1. 4H-SiC(000-1) (top C atoms each bonded to one H) after replacing 12.2 H/nm² with I, 0.98 nm² surface cell: r2SCAN+rVV10 (remark: a rebuilt layer, which a real surface needn't reach; from a provisional projection; on the hexagonally stacked one of this polytype's two terraces) ICOHP(I-Si), mean for added I bonded to 1 Si -5.73 eV, average covalent bond order ICOBI between I and Si for newly added I bonded to 1 Si 0.95